DFT results

PBE+D3(BJ) run on rhombohedral Ca₂P (R3̄m), (0001) in-plane biaxial strain of -0.5% finished: volume = 32.6 Å³ per atom
PBE run on orthorhombic ordered Al₂Ge₀.₅Si₀.₅S₅ (Pmn2₁) finished: longest distance from Al to its first shell of neighbours = 2.594 Å